DFT results

MACE-MPA-0 (machine-learned potential) gives the CoSnGe (110) surface (F-43m, #216) (14.5 Å thick film) a surface energy of 0.9 J/m².